Computed values

Compound & Symmetry & Functional & Absorption cross section per particle volume (C_abs/V) for a small sphere immersed in water, 400 to 700 nm [μm²/μm³] & Absorption cross section per particle volume (C_abs/V) for a small sphere immersed in water, 700 to 1350 nm [μm²/μm³] \\
\hline
strontium lanthanum yttrium selenide SrLaY2Se4 & P2/m & r2SCAN+rVV10 & 30 & 22 \\
Ir-Au compound IrAu8 & I4/mmm & r2SCAN & 19 & 3.5 \\
Cs-Pd-Au compound Cs2Pd2Au & R-3m & r2SCAN+rVV10 & 38 & 12 \\
silver antimonide Ag4Sb & I4/m & r2SCAN & 17 & 4.1 \\
Ir-In-Sn compound Ir4InSn6 & I-42m & r2SCAN & 9.1 & 6.5 \\
TaNbNiPt & P4mm & r2SCAN & 9.8 & 4.2 \\
Au-Zn-Sn compound Au2ZnSn & Pmmn & r2SCAN & 12 & 3.8 \\
Fe-Pt-Zn compound Fe2Pt3Zn & P4/mmm & r2SCAN & 13 & 5.4 \\
Na-Tl compound NaTl & Fd-3m & r2SCAN & 13 & 3.5 \\
Pt4Au & R-3m & r2SCAN & 13 & 2.3 \\
zirconium tin phosphide Zr2SnP & R3m & r2SCAN & 14 & 6.5 \\
yttrium platinum germanide Y4PtGe8 & Pmm2 & r2SCAN & 15 & 6.5 \\